According to r²SCAN, HfTiCu3 [P4/nmm] has a nearest neighbours (Cu–Cu) of 2.55 Å, a nearest neighbours (Ti–Cu) of 2.63 Å and a nearest neighbours (Hf–Cu) of 2.72 Å.

According to r²SCAN+rVV10, LaH2Br [R-3m, rhombohedral] has a nearest neighbours (La–H) of 2.34 Å and a nearest neighbours (H–Br) of 3.04 Å.